Task: estimate the DD-r²SCAN result for Mg at a substitutional site adjacent to S at a substitutional site in cubic diamond (C) (most stable geometry for each charge state) (remark: the spin is unsure).
Answer: defect relaxation volume in charge state +2 at EF = E_VBM 16.6 Å3, V_rel (q = +2, EF = CBM) 18.4 Å3, lowest (most negative or least positive) strain derivative of the formation energy among defect orientations, (001) biaxial tension, charge state +2, Fermi level at the valence band maximum -886 meV/%, maximum dE_f/dε over defect orientations for biaxial tensile strain in the (001) plane, q = +2, EF at the VBM -861 meV/%, strain derivative of the defect formation energy for uniaxial stress along [110] (tensile strain positive), charge state +2, EF at the VBM, minimum over defect orientations -526 meV/% and max. dE_f/dε over orientations (uniaxial stress ∥ [110], tensile ε > 0, q = +2, EF = E_VBM) -327 meV/%

Q: What does HSE06 hybrid DFT give for Bi on Si's site next to interstitial N in diamond cubic Si in Fd-3m (in its lowest form at each charge)?
A: The defect relaxation volume in charge state +1 at EF = E_VBM is 21.9 Å3, the V_rel (q = +1, EF = CBM) is 19.1 Å3, the lowest (most negative or least positive) strain derivative of the formation energy among defect orientations, (001) biaxial tension, charge state +1, Fermi level at the valence band maximum is -237 meV/%, the maximum dE_f/dε over defect orientations for biaxial tensile strain in the (001) plane, q = +1, EF at the VBM is -32 meV/%, the strain derivative of the defect formation energy for uniaxial stress along [110] (tensile strain positive), charge state +1, EF at the VBM, minimum over defect orientations is -130 meV/% and the max. dE_f/dε over orientations (uniaxial stress ∥ [110], tensile ε > 0, q = +1, EF = E_VBM) is 24 meV/%.

Q: What does RPBE give for vanadium (V, which isn't a vacancy) on Ti's site next to a vacancy of Ti in rock-salt TiN in Fm-3m (in the lowest form on its migration path) (remark: a rival form or path lies close; not checked against measurements)?
A: The relaxation volume is -4.6 Å3.

Task: estimate the HSE06 hybrid DFT result for Pt on Ga's site in zinc-blende GaAs in F-43m (in its lowest form at each charge) (remark: the spin is unsure).
Answer: defect relaxation volume in charge state +1 at EF = E_VBM -0.9 Å3, V_rel (q = +1, EF = CBM) 17.8 Å3, lowest (most negative or least positive) strain derivative of the formation energy among defect orientations, (001) biaxial tension, charge state +1, Fermi level at the valence band maximum -57 meV/%, maximum dE_f/dε over defect orientations for biaxial tensile strain in the (001) plane, q = +1, EF at the VBM 128 meV/%, strain derivative of the defect formation energy for uniaxial stress along [110] (tensile strain positive), charge state +1, EF at the VBM, minimum over defect orientations -28 meV/% and max. dE_f/dε over orientations (uniaxial stress ∥ [110], tensile ε > 0, q = +1, EF = E_VBM) 63 meV/%